Computed values

- bare (100) face of TiN, reaction Mo(cht)(CO)3 → Mo(cht)(CO)2* + CO* (and then CO leaves to the gas; Mo(cht)(CO)3 = tricarbonyl(cycloheptatriene)molybdenum) at a full inhibitor layer of pyridine (bound by pyridine → C5H4N* + ½ H2; 4.5 per nm²), less one molecule per cell,, slab cell with a surface area of 1.78 nm²: r²SCAN+rVV10 (remark: a spectator ligand has slipped on or left its metal; an unconfirmed saddle) Mo–C distance between the reacting atoms in the transition state 2.73 Å, C–Ti distance between the reacting atoms in the transition state 4.11 Å